Calculations on a F-43m GaAs (111)B/P63mc CdS (0001)A stack, coincidence cell 2 with r2SCAN+rVV10 yield an interfacial work of separation of 1.58 J m-2, a smallest cross-interface atomic separation of 2.37 angstrom and a potential step due to the interface dipole of 0.552 eV.